DFT results

Compound & Space group & Case & Method & Remark & Result \\
\hline
BC8 & - & sheet, pair in the middle configuration & RPBE & doubtful: it includes the strain energy of another functional's geometry & pair interaction energy E_int (negative values indicate attraction) 0.378 eV \\
GePb3C3Sn & No. 156 & (11-20) surface plane, 5.9 Å thick film & PBEsol & - & WF 4.2 eV \\